Calculated properties

When calcite-type ferric borate is calculated with r2SCAN, the calculated bandgap is 1.8 eV.